Calculated properties

Q: What does RPBE give for CeNi(010) (Cmcm)?
A: The RPBE ΔE_ads(*H) is -0.51 eV, the ΔE_OH* (RPBE) is -1.54 eV and the ΔE_H* − ΔE_OH* from RPBE is 1.03 eV.

Q: What does r2SCAN+rVV10 give for ordered In₀.₅Al₀.₅Sb (I4̄2d)?
A: The atomic volume is 31.7 Å³ per atom.

Task: estimate the r²SCAN result for HgO₃Te(101̄) (P1̄).
Answer: ionization potential 6.43 eV

Task: estimate the r²SCAN result for Cu3Au-type TiZn₃.
Answer: formation energy -0.23 eV per atom

Q: What does r²SCAN give for AgCuHgSe₄Si(101) (I4̄)?
A: The surface energy σ is 0.30 J m⁻².

Q: What does r²SCAN give for Cu₂Ir (C2/m)?
A: The calculated density is 14.08 g/cc, the energy relative to competing phases is 46 meV/atom, the cohesive energy Ec is 4.91 eV per atom and the Fermi-level density of states is 0.52 per eV per atom.

Task: estimate the the study of doping limits (r2SCAN, against HSE06's band edges) result for Be₂GeP₄Si (I4̄).
Answer: EC − EF at the n-type doping limit -0.36 eV and Fermi-level limit for hole doping, measured upward from the top of the valence band -0.08 eV

Task: estimate the r2SCAN+rVV10 result for AgF₆LiSi(0001) (P3̄1c).
Answer: surface energy σ 0.51 J m⁻²

Task: estimate the HSE06 result for LiO₂Yb (I4₁/amd).
Answer: calculated smallest direct gap 4.82 eV

Q: What does r²SCAN give for TiPt5Si (P4/mmm)?
A: The total magnetic moment per atom is 0.00 μ_B/atom.

Q: What does r²SCAN give for the (101) surface of La2Pd4GaGe3 (P-4m2)?
A: The surface energy σ is 1.26 J m⁻².

Task: estimate the GGA-PBEsol result for Ti2ZnIn (P4/mmm).
Answer: total magnetic moment per atom 0.00 μ_B/atom

Task: estimate the HSE06 result for AlCu₂Se₃ (Cc).
Answer: calculated VBM–CBM gap 0.00 eV

Task: estimate the G₀W₀@r2SCAN result for MgCd2Se2S (Cmc21) (start: r²SCAN).
Answer: smallest direct quasiparticle gap from G0W0 on top of r2SCAN 2.90 eV and minimum direct gap minus fundamental gap from G0W0 on top of r2SCAN 0.00 eV

Task: estimate the RPBE result for zincblende Sn₀.₅Ge₀.₅(110).
Answer: workfunction 4.34 eV

Task: estimate the r²SCAN result for CaLaNi₂ (Amm2).
Answer: shear elastic modulus 19 GPa and Young modulus 51 GPa

Q: What does HSE06, as a correction to r2SCAN+rVV10 give for Ag₂S₄SnZn(001) (I4̄2m)?
A: The HSE06 ionization potential is 5.53 eV and the EA (HSE06) is 4.18 eV.

Task: estimate the r²SCAN result for AlCoFe₃(112̄3) (R3̄m).
Answer: surface energy σ 2.54 J m⁻²

Q: What does r²SCAN give for La₂Ni₂Zn (Immm)?
A: The atomic volume is 20.3 Å³ per atom.

Task: estimate the r²SCAN result for La3Hg (Pm-3m).
Answer: atomic volume 31.6 Å³ per atom

Q: What does r²SCAN give for Au₂Mg₃Sc(001) (Pmc2₁)?
A: The surface energy σ is 1.06 J m⁻².

Task: estimate the r2SCAN+D4 result for BiSb₂Se₂ (C2/m).
Answer: calculated density 6.76 g/cc and energy relative to competing phases 94 meV/atom

Q: What does the study of adsorption in BEEF-vdW (on RPBE's structures) give for As₂Ni₄Zr(211) (P4₂/mnm)?
A: The standard deviation of the nitrogen adsorption energy over the BEEF-vdW ensemble is 0.24 eV.

Task: estimate the r2SCANh result for Mg₁₈OS₁₈Se₁₇Zn₁₈ (P3m1).
Answer: total magnetic moment per atom 0.00 μ_B/atom

Q: What does r2SCAN+rVV10 give for AgCdInSe₃ (C222₁)?
A: The calculated density is 5.69 g/cc, the energy relative to competing phases is 2 meV/atom and the cohesive energy Ec is 3.11 eV per atom.

Task: estimate the r²SCAN result for Al₂Ga₂Pr (I4/mmm).
Answer: bulk modulus K 81 GPa

Q: What does r²SCAN give for Mn2Co (I41/amd) (no spin)?
A: The formation energy is 0.47 eV per atom.

Task: estimate the r²SCAN result for Ti2Nb3Mo4 (P-3m1).
Answer: formation energy -0.10 eV per atom

Q: What does r2SCAN+rVV10 give for B3 AlSb(210)?
A: The surface energy σ is 0.98 J m⁻².

Q: What does the study of adsorption in HSE06 (starting from r2SCAN+rVV10's structures) give for HgIn₄Te₃(101̄) (P2/c)?
A: The ΔE_ads(CO) at the HSE06 level is -0.03 eV.

Task: estimate the r²SCAN result for Ca₃Ni₁₄Si (Cmmm).
Answer: formation energy -0.18 eV per atom

Task: estimate the the study of a defect (r2SCAN+rVV10, against HSE06's band edges, with one trapped carrier's self-interaction removed) result for a P_Te center in AgInMg₂Te₄ (I4̄2m).
Answer: mid-gap defect formation energy in the most favourable chemical-potential limit 0.93 eV